First-principles data

Crystal  Symmetry  System  Method  Remark  Result
Ag2InGaSe4  I-4  (101) surface, ending in Se over In, from the bulk band edges  r2SCAN+rVV10  -  ionization energy 5.68 eV
W3Se4S2  P-6m2, No. 187  fluorine at the selenium position (F_Se), Wyckoff position 2g (0, 0, 0.4), chemical potential limit giving the lowest defect formation energy  r2SCAN+rVV10 with HSE06 band edges  further charges may be stable; The perfect crystal gains by a distortion that a defect or a carrier set off in another calculation, so it is probably unstable at 0 K, and these numbers are for the undistorted form  energy of defect formation with the Fermi level at the gap centre 1.42 eV
Ta2Pt3Se8  Pbam, No. 55  platinum on the tantalum site (Pt_Ta)  r2SCAN with HSE06 band edges  -  luminescence band width at 300 K for capture of an electron by the defect with charge +1 0.27 eV
CdGa4Sb4S (01-120) surface  R3m, No. 160  terminated by half a plane of CdS over Ga4Sb4, from the bulk band edges  r2SCAN+rVV10  -  ionization energy 4.69 eV
tetragonal Mo5Si3  -  Ga as a dilute alloying solute  DFT-r2SCAN  it replaces Si  enthalpy of dissolution per solute atom at saturation 0.14 eV; volume difference relative to the pure host 2.1 Å³ per solute atom
KTl2TaBr8  P-1  -  r2SCAN+rVV10  -  energy cost of exfoliation per unit area (ΔE_exf) 12.3 meV/Å²; exfoliation energy per atom 77 meV/atom; monolayer IP 6.34 eV
Ba4Ga4SnSe12 (110) surface  P-42_1c, No. 114  terminated by Se over Ga, Se and Se, from the bulk band edges  r2SCAN+rVV10  -  electron affinity χ 3.79 eV
Mg5Pd10Si16 (110) surface  F-43m, No. 216  terminated by Si (out of 4 Si) over Mg3Pd4Si4 and, on the other side, terminated by 3 Si (out of 4 Si) over Mg  DFT-r2SCAN  -  γ_avg 1.24 J/m2; mean direction-averaged surface stress (tensile positive) 0.7 N/m